[RPBE + Boltzmann transport] RuSb (space group No. 62) (remark: the same calculation in r2SCAN missed its lab check; the mean free path is too short for Boltzmann transport to be reliable): phonon-limited resistivity at 373 K (along a) = 146 μΩ cm, phonon-limited resistivity at 373 K (along b) = 50.2 μΩ cm, phonon-limited resistivity at 373 K (along c) = 103 μΩ cm, phonon-limited resistivity at 373 K (averaged over directions) = 82.2 μΩ cm
[scalar-relativistic r²SCAN] pair of neutral B and Lu atoms in vacuum, lowest electronic state found, spin-unrestricted: expectation value of S² (0.45 Å apart) = 0.00, expectation value of S² (0.5 Å apart) = 0.00, expectation value of S² (0.6 Å apart) = 0.00, expectation value of S² (0.7 Å apart) = 0.00, expectation value of S² (0.8 Å apart) = 0.00, expectation value of S² (0.9 Å apart) = 0.00
[ωB97M-V//ωB97X-D3(BJ)] gaseous SiCl3(NH2), name: aminotrichlorosilane: N 2p share of the orbital emptied by vertical ionization = 73 %, Cl 3p share of the orbital emptied by vertical ionization = 25 %, root-mean-square radius of the orbital emptied by vertical ionization = 1.7 Å
[optB88-vdW on rev-vdW-DF2 geometries] Al2O3(0001) (α phase, clean surface), ordered monolayer of the carboxylic acid C12H22O2 (R-COOH → RCOO* + H*, R = undec-10-enyl, H* on a surface anion), 5.11 molecules per nm², 1 per cell (remark: this kind of calculation missed its lab check; such changes were mostly too negative): change in work function on coating (the step in the vacuum level, with no band bending) = -0.03 eV
[CCSD(T)//ωB97X-D3(BJ)] vapor-phase HCl addition to MoO2I2 producing MoO(OH)ClI2 (remark: not checked against measurements): reaction enthalpy at 298 K = 17.9 kJ/mol
[DFT-r2SCAN] interstitial Mo atom in amorphous SiOC with 9% C and no H, charge +2, Fermi level at mid-gap, mean over cells' lowest sites (remark: not checked against measurements; the glass is a bond-switching model): solution energy (against bulk Mo) = 5.03 eV, solution energy (against a free Mo atom) = -0.59 eV
[DFT-r2SCAN] non-crystalline InGaZnO4 formed by cooling at 270 kelvin per picosecond, O atom (bonded to 2 In and 2 Zn; 3.23 Å from the defect) at an O vacancy (charge 0; the missing O was bonded to 1 Ga and 2 Zn; nearest metals Ga at 1.5 Å, Zn at 1.7 Å, Zn at 1.9 Å, Ga at 2.7 Å and Ga at 2.7 Å) (remark: not checked against measurements; a learned potential made the glass; includes a lasting rearrangement of the glass; with the core hole its sign may differ): initial-state O 1s binding-energy shift (relative to its element's mean in the defect-free film) = -0.32 eV, initial-state O 1s binding-energy shift (relative to the same atom without the defect) = -0.04 eV
[r²SCAN+rVV10] InMe3 adsorbed on θ-TaN(0001), with a full layer of NH in the places of the next N, coverage 1.12 per nm², intact (remark: an idealized termination): deformation energy of the surface = 0.10 eV, deformation energy of the adsorbate = 0.10 eV, interaction energy of the deformed adsorbate and surface = -0.93 eV, nonlocal dispersion term of the adsorption energy = -0.47 eV